Cu2ZnSiSe4 (Pmn21), neutral Se vacancy, Se-rich by HSE => energy of formation 2.73 eV
Bi3Te2Se (P-3m1), neutral Bi vacancy, Bi-rich conditions by r²SCAN+rVV10 => energy of formation 1.31 eV
BaCaSn (Pnma), neutral Ba vacancy, Ba-rich conditions by r²SCAN+rVV10 => energy of formation 3.11 eV
WN2 (P6422), neutral W vacancy, W-rich conditions by r²SCAN => energy of formation 6.97 eV
IrS4 (P21/c), neutral S vacancy, S-rich conditions by r²SCAN+rVV10 => energy of formation 1.26 eV
Cu2Mn3O8 (C2/m), neutral O vacancy, O-rich by r²SCAN+U => energy of formation 2.49 eV
GaOsO4 (I41md), neutral O vacancy, O-rich conditions by r²SCAN => energy of formation 3.68 eV
Cu4SnP10 (R3m), neutral Cu vacancy, Cu-rich conditions by r²SCAN => energy of formation 1.46 eV
ScPdZn (P-62m), neutral Pd vacancy, Pd-rich conditions by r²SCAN => energy of formation 1.77 eV
Ti3VC4 (R-3m), neutral C vacancy, C-rich conditions by r²SCAN => energy of formation -0.03 eV
BaCdS2 (Pnma), neutral S vacancy, S-rich by r²SCAN+rVV10 => energy of formation 3.01 eV
Zr3N2 (R-3m), neutral N vacancy, N-rich conditions by r²SCAN => energy of formation 3.85 eV
Ti3CO3 (P21/m), neutral O vacancy, O-rich conditions by r²SCAN => energy of formation 5.60 eV
K2Cu2SnTe4 (Fmm2), neutral Te vacancy, Te-rich conditions by r²SCAN+rVV10 => energy of formation 1.41 eV
Al2SiTe (I-42d), neutral Al vacancy, Al-rich conditions by r²SCAN => energy of formation 2.67 eV
SrP (P-62m), neutral Sr vacancy, Sr-rich conditions by r²SCAN => energy of formation 4.31 eV
LiCoPO4 (Cc), neutral O vacancy, O-rich conditions by r²SCAN+U => energy of formation 4.64 eV
FeSc3O6 (R-3), neutral O vacancy, O-rich conditions by r²SCAN => energy of formation 5.19 eV
ThGeO4 (I41/amd), neutral O vacancy, O-rich conditions by HSE => energy of formation 4.09 eV
Y3Ni6Pb5 (Immm), neutral Ni vacancy, Ni-rich conditions by r²SCAN => energy of formation 0.16 eV
ilmenite CdSnO3 (R-3), neutral O vacancy, O-rich by r²SCAN => energy of formation 4.01 eV
Cu2ZnIn2S5 (Cm), neutral Cu vacancy, Cu-rich by r²SCAN+rVV10 => energy of formation 0.32 eV
Cd2TiO4 (Fd-3m), neutral Cd vacancy, Cd-rich conditions by r²SCAN => energy of formation 5.01 eV
rutile HfO2 (P42/mnm), neutral O vacancy, O-rich by r²SCAN => energy of formation 7.31 eV